DFT results

According to HSE06, Y at a substitutional site (YC) in cubic C [Fd-3m, #227] (charge state -1) (remark: from a small supercell, whose images affect the defect strongly) has a distance between Y and its 4 nearest C neighbours of 1.96 Å and an Y–C stretching force constant for the 4 nearest C neighbors of 29.7 eV/Å².